Formula	Case	Method	Remark	Result
reaction Ru(tmm)(CO)3* → Ru(CO)3* + tmm* on Ru(0001) precovered with 5.0 O per nm²	1.59 nm² cell, tmm: trimethylenemethane	harmonic transition-state theory on rev-vdW-DF2	this method missed its lab check on clean surfaces' barriers; DFT didn't follow the whole path; may be too fast, as any rise to the separated fragments isn't counted	log10 of the forward rate constant in s⁻¹ (200 °C) 6.7; log10 of the forward rate constant in s⁻¹ (300 °C) 7.8; log10 of the forward rate constant in s⁻¹ (400 °C) 8.5; log10 of the reaction probability per collision from the gas (300 °C, if the layer doesn't block it) 0.0
reaction C2H4* → 2 CH2* on Si-terminated C54-TiSi2(111)	-	harmonic transition-state theory on rev-vdW-DF2	this method missed its lab check on barriers	log10 of the forward rate constant in s⁻¹ (200 °C) 0.6; log10 of the forward rate constant in s⁻¹ (300 °C) 2.9; log10 of the forward rate constant in s⁻¹ (400 °C) 4.5; log10 of the backward rate constant in s⁻¹ (300 °C, per site at unit coverages) 4.4; log10 of the reaction probability per collision from the gas (300 °C) -7.1
reaction SiCl* + H* → HCl* + Si* on Si-terminated hexagonal MoSi2(10-11)	-	harmonic transition-state theory on rev-vdW-DF2	this method missed its lab check on barriers	log10 of the forward rate constant in s⁻¹ (200 °C, per site at unit coverages) -5.2; log10 of the forward rate constant in s⁻¹ (300 °C, per site at unit coverages) -2.0; log10 of the forward rate constant in s⁻¹ (400 °C, per site at unit coverages) 0.3; log10 of the backward rate constant in s⁻¹ (300 °C, per site at unit coverages) 8.1
*WCl6 + *Al → *WCl5 + *AlCl on W(110)	-	harmonic transition-state theory on optB88-vdW//rev-vdW-DF2	the same calculation in rev-vdW-DF2 missed its lab check on barriers; a lower minimum lies just before the saddle; the saddle is mainly another motion than the bond's breaking; further bonds break past the saddle	log10 of the forward rate constant in s⁻¹ (200 °C, per site at unit coverages) 13.0; log10 of the forward rate constant in s⁻¹ (300 °C, per site at unit coverages) 13.0; log10 of the forward rate constant in s⁻¹ (400 °C, per site at unit coverages) 12.9